Simulation summary

ordered CdS$_{0.25}$Se$_{0.75}$ [P4/mmm] by DFT (PBEsol) → volume 22 Å³ per atom
NaAs3O4Br2 [Amm2] by DFT-LDA → formation energy -1.4 eV per atom
Fe$_5$Si [P-3m1] by mBEEF (remark: doubtful: it includes the strain energy of another functional's geometry) → formation energy -0.2 eV per atom
SnMn$_8$ [I4/mmm], under uniaxial strain of +1% in the [001] direction by r2SCAN+SOC → density of states within about 0.2 eV of the Fermi level 1.012 states/eV per atom
In$_2$Ni$_4$Au$_3$ [C2/m], +2% equibiaxial strain in (001), other strain components zero by HSE03+SOC → calculated band gap 0.0 eV
Cu$_4$Sc$_3$ [I4/mmm], +1.6% equibiaxial strain in (001), other strain components zero by HSE06 hybrid DFT → magnetic moment 0.1 μB per atom
AlZnNb$_4$C$_2$ [P-6m2] by r2SCAN meta-GGA → lattice constant a 3.128 Å, lattice constant c 13.77 Å, density 6.946 g/cm³, mean distance to the nearest neighbour 2.346 Å
Ni$_6$FeZr [P4/mmm] by DFT (PBEsol) → elastic constant C13 165.5 GPa, elastic constant C33 286.0 GPa, elastic constant C44 125.2 GPa, largest spin moment on one atom 3.019 μB, Poisson's ratio (Hill average) 0.307, longitudinal speed of sound in a polycrystal 6.033 km/s
AgSrTeF [P4/nmm] by r2SCANh → calculated band gap 2.5 eV
Sn$_8$GePb$_7$ [P-4], at a pressure of 0.5 GPa by r2SCAN meta-GGA → density of states within about 0.4 eV of the Fermi level 0.162 states/eV per atom
Ag$_3$Ni$_{12}$Co [P4/mmm] by DFT (PBEsol) → bulk modulus 200 GPa
PdRhLaSbAs [P4/nmm], biaxially strained by -1.5% in the (001) plane by DFT (PBEsol) → energy relative to the unstrained cell 5.478 meV/atom, mean in-plane stress, positive in tension -2.599 GPa
AgCa$_4$O$_5$ [I4/m] by PBEsol+D3 → density of states within about 0.2 eV of the Fermi level 0.490 states/eV per atom
ordered CsGa$_{0.5}$In$_{0.5}$I$_3$ [P4/mmm] by r2SCAN meta-GGA → density 4.668 g/cm³, mean distance to the nearest neighbour 3.218 Å, lattice constant a 6.019 Å, lattice constant c 11.90 Å, mean distance from the Ga site to its 6 nearest neighbours 2.997 Å
CuRhO$_3$ [C2/m] by r2SCAN meta-GGA → density 6.520 g/cm³, mean distance to the nearest neighbour 1.925 Å, lattice constant a 5.233 Å, lattice constant b 8.811 Å, lattice constant c 5.252 Å, β of the conventional cell 115.6 °
In$_2$CaSiO$_6$ [Cc], biaxially strained by -3.6% in the (001) plane by r2SCAN0 → calculated band gap 5.0 eV
Au$_2$PtLa [C2/c], under uniaxial strain of +1.6% in the [100] direction by MACE-MPA-0 (machine-learned potential) → energy relative to the unstrained cell 1.102 meV/atom, uniaxial stress, positive in tension 0.978 GPa
Sn$_2$BaTe$_3$ [P-3m1], under uniaxial strain of +2.4% in the [0001] direction by r2SCAN meta-GGA → energy relative to the unstrained cell 2.579 meV/atom, uniaxial stress, positive in tension 1.002 GPa
Al$_2$Ir$_2$FeMnNb$_2$ [P-4m2], biaxially strained by +1.5% in the (001) plane by DFT (PBEsol) → volume 14 Å³ per atom
PdPt$_2$Fe$_2$Mn [P4/mmm] by DFT (PBEsol) → magnetic moment 1.7 μB per atom
ordered CuGaS$_{0.5}$Te$_{1.5}$ [P1] by DFT (PBEsol) → volume 25 Å³ per atom
YbH$_4$P$_2$ [I4$_1$/amd] by MS0 (remark: doubtful: it includes the strain energy of another functional's geometry) → formation energy -0.4 eV per atom
ZnSr$_2$N$_2$O$_8$ [C2/m] by HSE06 hybrid DFT → density 3.854 g/cm³, mean distance to the nearest neighbour 1.599 Å, lattice constant a 11.50 Å, lattice constant b 4.857 Å, lattice constant c 6.289 Å, β of the conventional cell 103.3 °
Na2SiSe3 [Cmc21], -1% biaxial strain in the (001) plane by HSE06 hybrid DFT → lattice constant a 13.45 Å, lattice constant b 8.013 Å, lattice constant c 6.134 Å, density 3.125 g/cm³, mean distance to the nearest neighbour 2.457 Å, shortest distance from Na to its first shell of neighbours 2.888 Å
Cu$_3$PbTe$_2$Se$_2$ [Fmm2] by DFT (PBEsol) (remark: without LO-TO splitting) → highest zone-center phonon 210 cm⁻¹
Li3NbS3Se [R3m] by PET-OMat-S (machine-learned potential) → volume 29 Å³ per atom
Ga$_6$S$_2$OSe$_6$ [Imm2] by HSE06 hybrid DFT → calculated band gap 2.7 eV
TiFePtNi [P4mm] by DFT (PBEsol) → magnetic moment 0.7 μB per atom
MoTi$_6$Nb [P4/mmm] by DFT (PBEsol) → density of states within about 0.2 eV of the Fermi level 1.990 states/eV per atom
Co$_5$Ge [P-3m1], at a pressure of 2.5 GPa by PBEsol+DMFT → largest lasting moment of a d shell in the paramagnet 1.513 μB, largest instantaneous moment of a d shell 1.834 μB, mass enhancement of the quasiparticles 4.116
FeIr4In3 [P4/mmm], +1.2% biaxial strain in the (001) plane by DFT-LDA → volume 15 Å³ per atom
InAl7P2As6 [Pm] by LAK → hole mass (harmonic mean over directions) 0.307 m_e